First-principles data

| compound | space group | case | functional | mean NN distance [angstrom] | ⟨dNN⟩ (Sc site, 3-fold coordination) [angstrom] |
|---|---|---|---|---|---|
| ScB5P6 | Amm2, no. 38 | at the lattice parameters of AlB5P6 | PBE+D3(BJ) | 1.874 | 2.253 |